Simulation summary

Crystal & Case & Method & Remark & Result \\
\hline
loss of one H atom from adsorbed CH$_{3}$CH$_{2}$CH$_{2}$CH$_{2}$ to the Ni/Si-terminated NiSi(111) surface, leaving CH$_{3}$CH$_{2}$CH$_{2}$CH* and H* & - & optB88-vdW//rev-vdW-DF2 & the same calculation in rev-vdW-DF2 missed its lab check; the barrier may be too low, as DFT didn't follow the whole path & activation energy from the adsorbed reactant 1.45 eV \\
the reaction CH2C* → CH2* + C* on Rh(211) & - & optB88-vdW//rev-vdW-DF2 & the same calculation in rev-vdW-DF2 missed its lab check & activation energy from the adsorbed reactant 1.37 eV \\
CCHCH(C)O(ads) → CCHCHC(ads) + O(ads) on the Ir(211) surface & - & optB88-vdW//rev-vdW-DF2 & the same calculation in rev-vdW-DF2 missed its lab check & activation energy from the adsorbed reactant 0.40 eV \\
the reaction CH3CH2CH* → CH3CH2C* + H* on Si-terminated tetragonal MoSi2(112) & - & RPBE//rev-vdW-DF2 & - & activation energy from the adsorbed reactant 0.83 eV \\
Ta(NH$_{3}$)F*-to-Ta(NH$_{2}$)(HF)* step on an ε-TaN(10$\bar{1}$1) slab terminated by N atoms & - & rev-vdW-DF2 & this method missed its lab check & activation energy from the adsorbed reactant 2.08 eV \\
surface step AlH$_{2}$(acac)* → AlH$_{2}$* + acac* on the Mo(110) surface & acac: acetylacetonate & RPBE//rev-vdW-DF2 & DFT didn't follow the whole path & activation energy from the adsorbed reactant 0.27 eV; energy of the activated complex relative to the reactant in the gas phase -1.17 eV \\
the reaction CH2CHNCH2* → CH2CNCH2* + H* on Si-terminated NiSi2(111) & - & RPBE//rev-vdW-DF2 & - & activation energy from the adsorbed reactant 1.41 eV; energy of the activated complex relative to the reactant in the gas phase 0.38 eV \\
*Al(CH$_{3}$CH(CH$_{2}$)CH$_{3}$)2I → *Al(CH$_{3}$CH(CH$_{2}$)CH$_{3}$)I + *CH$_{3}$CH(CH$_{2}$)CH$_{3}$ over γ-TiAl(110) (Al-terminated) & - & r2SCAN+rVV10//rev-vdW-DF2 & the same calculation in rev-vdW-DF2 missed its lab check; the slab's lower magnetic state isn't used & activation energy from the adsorbed reactant 0.02 eV; energy of the activated complex relative to the reactant in the gas phase -1.65 eV \\
elementary step CH$_{3}$N(C)CH$_{2}$* → CH$_{2}$N(C)CH$_{2}$* + H* on the Ni-terminated (100) surface of δ-Ni$_{2}$Si (axes b < a < c) & - & r2SCAN+rVV10//rev-vdW-DF2 & the same calculation in rev-vdW-DF2 missed its lab check & activation energy from the adsorbed reactant 0.84 eV \\
the reaction CN* → C* + N* on Si-terminated CoSi2(111) precovered with 16.1 Si per nm² & 1.12 nm² cell & r2SCAN+rVV10//rev-vdW-DF2 & the same calculation in rev-vdW-DF2 missed its lab check on clean surfaces' barriers; the saddle has no imaginary mode on a rigid slab; the surface itself rearranges & activation energy from the adsorbed reactant 1.99 eV; E$_{TS}$(covered) − E$_{TS}$(clean), both relative to the gas phase -0.39 eV \\
CH$_{3}$CHO* → CH$_{3}$CO* + H* on the Al-terminated RuAl(100) surface & - & RPBE//rev-vdW-DF2 & - & activation energy from the adsorbed reactant 0.68 eV; energy of the activated complex relative to the reactant in the gas phase -0.36 eV \\
reaction Al(dmap)(CH3)* → Al(dmap)* + CH3* on Cu(111) & dmap: 1-dimethylamino-2-propoxide & r2SCAN+rVV10//rev-vdW-DF2 & the same calculation in rev-vdW-DF2 missed its lab check & activation energy from the adsorbed reactant 0.75 eV \\
CH$_{3}$CH$_{2}$CH$_{2}$C(ads) → CH$_{3}$CH$_{2}$CHC(ads) + H(ads) on the Co(0001) surface & - & optB88-vdW//rev-vdW-DF2 & the same calculation in rev-vdW-DF2 missed its lab check & activation energy from the adsorbed reactant 0.62 eV \\
*CH$_{3}$C → *CH$_{3}$ + *C on C49-TiSi$_{2}$(021) (Si-terminated, cell axes a < c < b) & - & optB88-vdW//rev-vdW-DF2 & the same calculation in rev-vdW-DF2 missed its lab check & activation energy from the adsorbed reactant 1.40 eV \\
SiH$_{3}$CH$_{3}$* → CH$_{3}$* + SiH$_{3}$* on Si-terminated IrSi(011) (b < a < c) & - & optB88-vdW//rev-vdW-DF2 & the same calculation in rev-vdW-DF2 missed its lab check; it probably has a faster way to split; further bonds break past the saddle & activation energy from the adsorbed reactant 1.61 eV; energy of the activated complex relative to the reactant in the gas phase 1.20 eV \\
the reaction SiBr2Cl* → SiBrCl* + Br* on Si-terminated TiSi(210) (axes b < c < a) & - & r2SCAN+rVV10//rev-vdW-DF2 & the same calculation in rev-vdW-DF2 missed its lab check & activation energy from the adsorbed reactant 0.11 eV \\